Computed values

Task: estimate the r²SCAN+rVV10//rev-vdW-DF2 result for the reaction Rh(MeCp)(chd)* → Rh(chd)* + (MeCp)* on Rh(111) precovered with 7.6 O per nm² (1.57 nm² cell, chd: 1,3-cyclohexadiene) (remark: the same calculation in rev-vdW-DF2 missed its lab check on clean surfaces' barriers; the layer has a lower arrangement that the search missed; the energy of spin polarization is rev-vdW-DF2's; the search may have missed a lower arrangement of the layer; any barrier to entering the layer is left out; the slab's lower magnetic state isn't used).
Answer: transition-state energy relative to the gas-phase reactant -0.34 eV

Task: estimate the B3LYP-D4/C-PCM result for the third transition state in the aqueous cleavage of the Ta-N bond of TaO(OH)2-NHTaO(OH)2 (a cluster model of the oxidised surface of a nitride of Ta) by H2O2 (keeping its O-O bond) (3 further explicit waters, etchant at 1 mol/L, a path on which the metal first binds the new group; at this point: Ta-N breaks).
Answer: r(Ta–N_leaving) 3.029 Å and magnitude of the unstable-mode frequency 87 cm-1

Task: estimate the ωB97M-V//r²SCAN+rVV10 result for the etch step (*NH)(*O)2SiF + H2O(g) → (*O)2SiF(OH)···*NH2 (H2O adding across the Si-N back bond; NH in place of one of the site's O neighbours) on hydroxylated (101) surface of α-cristobalite SiO2 with 4.9 single silanol groups nm⁻² (simulation cell with a 1.63 nm² cross-section parallel to the surface) (remark: r2SCAN+rVV10 missed its lab check on barriers).
Answer: intrinsic activation energy (relative to the adsorbed reactant) 1.63 eV, TS energy relative to separated reactants 1.00 eV and energy barrier for the back reaction 1.16 eV

Q: What does r²SCAN+rVV10 give for the etch step (*N)2(*NH)Si(SH) + HF(g) + H2O(g) → (*N)2SiF(SH) + *NH2 + H2O(g) (HF breaking the Si-N back bond (to *NH), with H2O as the proton's relay) on NH2/NH-terminated β-Si3N4(0001) (6.0 NH2/nm², 6.0 NH/nm²) (computational cell spanning 1.50 nm² in the surface plane) (remark: the path runs on past a lower adduct)?
A: The zero-point energy correction to the reaction energy from separated reactants to separated products is 0.13 eV.